DFT results

AlMe2Cl adsorbed on hydroxylated α-Al2O3(1-102), with 4.1 terminal OH and 4.1 bridging OH per nm², adsorbed as the whole molecule, 0.82 per square nanometre
functional: r²SCAN+rVV10
shortest Cl-Al bond length between adsorbate and surface: 2.42 angstrom
shortest Al-O bond length between adsorbate and surface: 1.85 angstrom
closest H···Cl hydrogen-bonding contact, surface O-H as donor: 2.44 angstrom
largest-magnitude change in Al-Cl bond length on adsorption (signed): 0.166 angstrom
largest-magnitude change in Al-C bond length on adsorption (signed): 0.016 angstrom